DFT results

According to DFT (r2SCAN), CaLaNi2Pb2 [P-3m1] has a ΔE$_f$ of -0.37 eV per atom. According to the study of doping limits (r2SCAN, against HSE06's band edges), PbTi2O6 [C2/m] has an E$_{CBM}$ − E$_{pin}$ for n-type doping of -0.50 eV and a p-type doping limit above the VBM of 1.30 eV. At the r2SCAN+rVV10 level, ScAu$_2$ [I4/mmm, no. 139] (remark: metallic, and in good metals electrons carry most of the heat) shows an electronic thermal conductivity at 300 K from the Wiedemann–Franz law (r2SCAN) of 73.00 W m⁻¹ K⁻¹, a Debye-averaged speed of sound of 2.22 km s⁻¹, a maximum sound velocity over all directions of 4.36 km s⁻¹, a lowest elastic wave velocity along any direction of 1.26 km s⁻¹, a polycrystalline acoustic impedance of 53.5 MRayl and a Cahill–Watson–Pohl κ$_L$,min at T = 300 K of 0.61 W m⁻¹ K⁻¹. At the band alignment (HSE06, as a correction to r2SCAN) level, LuVO$_4$(110) surface [C2/m, no. 12] shows a HSE06 conduction band offset relative to cubic SiC of 1.49 eV, a valence-band discontinuity ΔE$_v$ seen by holes from cubic SiC (HSE06 hybrid functional) of 1.10 eV and a minimum band offset relative to cubic SiC at the most stable surface (HSE06) of 1.10 eV. At the rev-vdW-DF2 level, CdI2-type GeI$_2$ shows a volumetric mass density of 5.06 g cm⁻³ and a decomposition energy ΔE$_d$ (compound minus competing phases) of -135 meV atom⁻¹. According to the study of adsorption in HSE06+D4 (starting from r2SCAN's structures), rock-salt CaO(111) surface has an energy change on fluorine adsorption using the HSE06 hybrid functional with Grimme's D4 dispersion of -1.161 eV. According to DFT (r2SCAN), Bi$_2$MgSnO$_6$(001) surface [P2$_1$/c, no. 14] has a surface energy per unit area of 0.88 J/m^2. At the r2SCANh level, ScTi$_{15}$O$_{32}$ [P$\bar{4}$m2, no. 115] (remark: the magnetic order is undecided) shows a total magnetic moment per atom of 0.02 μB per atom. According to DFT (r2SCAN), Ta$_3$Zn$_3$C(111) surface [Fd$\bar{3}$m, no. 227] has a r²SCAN adsorption energy E$_{ads}$ of molecularly adsorbed H$_2$O of -0.99 eV. At the an optimally tuned hybrid (PBE-based) level, Ba$_5$SrO$_6$ [C2/m, no. 12] shows an optimally tuned α$_{SR}$ of 24.2 % and a mean-square spread of the Wannier orbital chosen for optimal tuning of 1.73 Å². At the hybrid DFT (HSE06) level, K$_2$SO$_4$ [Pnma, no. 62] shows a calculated direct gap E$_g$^dir of 7.14 eV, a volumetric mass density of 2.60 g cm⁻³ and a decomposition energy ΔE$_d$ (compound minus competing phases) of -187 meV atom⁻¹. When it is measured, the density is 2660 kg/m³ (323 to 373 K). According to HSE06 with spin-orbit coupling where it matters, at 300 K, Sn$_2$Sb$_2$Te$_5$ [P$\bar{3}$m1, no. 164] has a density of states effective mass of holes calculated with the HSE06 hybrid functional of 1.02 m_e. At the the study of a defect (r2SCAN+rVV10, against HSE06's band edges) level, Mg at an interstitial site (Mg$_{\mathrm{i}}$) in BiSb$_7$Te$_{12}$ [C2/m, no. 12] shows a ΔE$_f$ of the defect at midgap under optimal growth conditions for its formation of 1.23 eV and a formation energy of the interstitial with the Fermi level at midgap, referenced to the pure element of -0.60 eV. According to DFT (r2SCAN), RhIr$_4$ [I4/m, no. 87] has a total magnetic moment per atom of 0.00 μB per atom. According to DFT (r2SCAN), C15 YIr$_2$ [Fd$\bar{3}$m, no. 227] has an elongation of the Wulff polyhedron of 1, a particle flatness (Wulff model) of 1, an area-weighted mean surface energy from the Wulff construction of 2.124 J/m^2, a formation energy of a 5 nm nanoparticle of -0.585 eV per atom and a Wulff crystal sphericity of 0.99. According to DFT (r2SCAN), the (110) surface of Zr4CN [I41md] has a work function φ of 3.13 eV. At the DFT (r2SCAN) level, a neutral O vacancy in Ca4Ir6O19 [I23] (O-rich) shows a defect formation energy of 1.24 eV. At the DFT (r2SCAN) level, Co3Ru [P-6m2] shows a total magnetic moment per atom of 0.00 μB per atom. According to DFT (r2SCAN), Fe$_3$Pd(211) surface [Fm$\bar{3}$m, no. 225] has a work function φ of 4.25 eV. According to RPBE, Tl$_2$BiTe$_3$(105) surface [Immm, no. 71] has a surface energy per unit area of 0.05 J/m^2. According to DFT (r2SCAN), Zr2Ti2Co2Ga5 [P2/m] has a rigidity modulus of 73 GPa and a modulus of elasticity of 181 GPa. According to DFT (r2SCAN), ordered Cd$_{0.125}$Zn$_{0.875}$Se [F$\bar{4}$3m, no. 216] (remark: no self-trapped carrier was found) has a self-trapping energy E$_{ST}$ of a hole of 0.00 eV. At the r2SCAN+rVV10 level, SnSe2 [Fdd2] shows a rigidity modulus of 9 GPa and a modulus of elasticity of 22 GPa. At the DFT (r2SCAN) level, Hf$_2$N(120) surface [Pnnm, no. 58] shows a surface energy per unit area of 2.05 J/m^2.